crystal	system	method	remark	result
the aqueous equilibrium [Sc(C2O4)(H2O)5]⁺ ⇌ [Sc(C2O4)(OH)(H2O)4] + H⁺	ligand, in any protonation state: oxalate	ωB97M-V/SMD//B3LYP-D4 with 12 explicit outer waters plus a DLPNO-CCSD(T) correction found without them	the same calculation in ωB97M-V/SMD missed its lab check; the method's mean absolute error on like measurements is 1.9 log units	pK_a at 25 °C 8.0
formation of [CeF₄(OH)(H₂O)₂]⁻ from aqueous [CeF₄(H₂O)₄] with release of H₂O and H⁺	-	LC-ωPBE-D3(BJ)/SMD//B3LYP-D4 with no outer waters and a literature proton hydration energy	the same calculation in ωB97M-V/SMD missed its lab check; the method's mean absolute error on like measurements is 4.1 log units	pK_a at 25 °C 7.2
the aqueous equilibrium [Ba(C2H3O2)(H2O)8]⁺ ⇌ [Ba(C2H3O2)(OH)(H2O)4] + 3 H2O + H⁺	ligand, in any protonation state: acetate	LC-ωPBE-D3(BJ)/SMD//B3LYP-D4 with no outer waters and a literature proton hydration energy	the same calculation in ωB97M-V/SMD missed its lab check; the method's mean absolute error on like measurements is 4.1 log units	pK_a at 25 °C 17.2
aqueous equilibrium [Ca(C$_6$H$_5$O$_7$)(H$_2$O)$_5$]⁻ ⇌ [Ca(C$_6$H$_5$O$_7$)(OH)(H$_2$O)$_3$]²⁻ + H$_2$O + H⁺	ligand, in any protonation state: citrate	ωB97M-V/SMD//B3LYP-D4 with 12 explicit outer waters	this method missed its lab check; the method's mean absolute error on like measurements is 1.6 log units	pK_a at 25 °C 14.6; standard reaction free energy ΔG° at 25 °C 83.5 kJ/mol
the aqueous equilibrium [Ag(C2HO4)(H2O)2] ⇌ [Ag(C2O4)(H2O)2]⁻ + H⁺	ligand, in any protonation state: oxalate	LC-ωPBE-D3(BJ)/SMD//B3LYP-D4 with no outer waters and a literature proton hydration energy	the same calculation in ωB97M-V/SMD missed its lab check; the method's mean absolute error on like measurements is 4.1 log units	pK_a at 25 °C 5.3
the aqueous equilibrium [Ta(C2H3O2)2(OH)3] + H2O ⇌ [TaO(C2H3O2)2(OH)2(H2O)]⁻ + H⁺	ligand, in any protonation state: acetate	PBE0-D3(BJ)/SMD//B3LYP-D4 with no outer waters and a literature proton hydration energy	the same calculation in ωB97M-V/SMD missed its lab check; the method's mean absolute error on like measurements is 4.1 log units	pK_a at 25 °C 4.6
solution-phase equilibrium [Au(C$_6$H$_5$N$_3$)(H$_2$O)]⁺ ⇄ [Au(C$_6$H$_4$N$_3$)(H$_2$O)] + H⁺ (solvent: water)	ligand, in any protonation state: benzotriazole	PBE0-D3(BJ)/SMD//B3LYP-D4 with no outer waters and a literature proton hydration energy	the same calculation in ωB97M-V/SMD missed its lab check; the method's mean absolute error on like measurements is 4.1 log units	pK_a at 25 °C 4.7
deprotonation of [Ca(C$_4$H$_4$O$_6$)(H$_2$O)$_5$] to [Ca(C$_4$H$_4$O$_6$)(OH)(H$_2$O)$_4$]⁻ and H⁺ in aqueous solution	ligand, in any protonation state: L-tartrate	PBE0-D3(BJ)/SMD//B3LYP-D4 with no outer waters and a literature proton hydration energy	the same calculation in ωB97M-V/SMD missed its lab check; the method's mean absolute error on like measurements is 4.1 log units	pK_a at 25 °C 16.4
aqueous-phase conversion of [Au(C$_3$H$_3$O$_4$)(OH)]⁻ to [Au(C$_3$H$_2$O$_4$)(OH)]²⁻ with release of H⁺	ligand, in any protonation state: malonate	PBE0-D3(BJ)/SMD//B3LYP-D4 with no outer waters and a literature proton hydration energy	the same calculation in ωB97M-V/SMD missed its lab check; the method's mean absolute error on like measurements is 4.1 log units	pK_a at 25 °C 11.1
equilibrium between [Ce(C$_2$H$_4$O$_2$)(OH)(H$_2$O)$_7$]³⁺ and [Ce(C$_2$H$_3$O$_2$)(OH)(H$_2$O)$_6$]²⁺ + H$_2$O + H⁺ in water	ligand, in any protonation state: acetate	r²SCAN-D4/SMD//B3LYP-D4 with no outer waters and a literature proton hydration energy	the same calculation in ωB97M-V/SMD missed its lab check; the method's mean absolute error on like measurements is 4.0 log units	pK_a at 25 °C -7.8
[Au(C$_2$H$_8$N$_2$)(H$_2$O)$_2$]³⁺(aq) ⇌ [Au(C$_2$H$_8$N$_2$)(OH)(H$_2$O)]²⁺(aq) + H⁺(aq)	ligand, in any protonation state: ethylenediamine	PBE0-D3(BJ)/SMD//B3LYP-D4 with 12 explicit outer waters	the same calculation in ωB97M-V/SMD missed its lab check; the method's mean absolute error on like measurements is 2.2 log units	pK_a at 25 °C -3.0
the aqueous equilibrium [Co(H3SiO4)(H2O)5]²⁺ ⇌ [Co(H3SiO4)(OH)(H2O)4]⁺ + H⁺	ligand, in any protonation state: silicate	ωB97M-V/SMD//B3LYP-D4 with no outer waters and a literature proton hydration energy	this method missed its lab check; the method's mean absolute error on like measurements is 4.1 log units	pK_a at 25 °C -2.9; standard reaction free energy ΔG° at 25 °C -16.6 kJ/mol